When a La<sub>3</sub>Pd<sub>2</sub>Sn<sub>3</sub>(010) slab [Cmcm] is calculated with r2SCAN meta-GGA, the electron work function is 2.85 eV.
We ran r2SCAN meta-GGA on a NaAg<sub>2</sub>In<sub>5</sub>(101) slab [Immm] and found that its electron work function is 3.85 eV.
We ran r2SCAN meta-GGA on a Nb<sub>3</sub>O(11-23) slab [R-3c] and found that its electron work function is 4.13 eV.
We ran r2SCAN meta-GGA on a CuAu-type NiPt(101) slab and found that its electron work function is 4.99 eV.
When a δ′-NbN(10-10) slab [P6<sub>3</sub>/mmc] is calculated with r2SCAN meta-GGA, the electron work function is 3.66 eV. In experiments on NbN (phase not stated), the work function is 3.92 eV.
We ran r2SCAN meta-GGA on a CuAl2-type Ta<sub>2</sub>Ni(211) slab (no spin) and found that its electron work function is 4.45 eV.
When an alpha-MoSi<sub>2</sub>(110) slab [I4/mmm] is calculated with r²SCAN+rVV10, the electron work function is 4.17 eV. In experiments on MoSi2 (I4/mmm), the work function is 4.73 eV.
We ran r2SCAN meta-GGA on a MoGeSi(001) slab [P4/nmm] and found that its electron work function is 4.57 eV.
We ran r2SCAN meta-GGA on a Sc<sub>3</sub>Mo<sub>4</sub>(01-12) slab [R-3m] and found that its electron work function is 3.17 eV.
We ran r2SCAN meta-GGA on the (221) surface of YbIn3 [Pm-3m] and found that its electron work function is 3.75 eV.
When the (110) surface of MgCuSn [F-43m] is calculated with r2SCAN meta-GGA, the electron work function is 4.29 eV.
We ran r2SCAN meta-GGA on a Rh<sub>3</sub>CuAl<sub>2</sub>(102) slab [P4/mmm] and found that its electron work function is 4.69 eV.